Simulation summary

the gas-phase ion-pair formation e⁻ + ZnCl(OSiH3) → Zn(OSiH3)⁺ + Cl⁻ + e⁻
functional: B2GP-PLYP-D3(BJ)//ωB97X-D3(BJ)
remark: not checked against measurements
thermochemical threshold energy at 0 K: 9.59 eV

gas-phase dissociative attachment (e + Cu(N2) → N2 + Cu⁻)
functional: r2SCAN-D4//ωB97X-D3(BJ)
remark: not checked against measurements
thermochemical threshold energy at 0 K: -1.22 eV

gas-phase DEA channel SnCl2(AsH3) + e⁻ → SnCl2⁻ + AsH3
functional: PBE0-D3(BJ)//ωB97X-D3(BJ)
remark: not checked against measurements
thermochemical threshold energy at 0 K: -1.22 eV

gas-phase dissociative ionization e⁻ + HfCpH3 → HfH3⁺ + Cp + 2 e⁻
functional: ωB97M-V//ωB97X-D3(BJ)
remark: not checked against measurements
thermochemical threshold energy at 0 K: 12.30 eV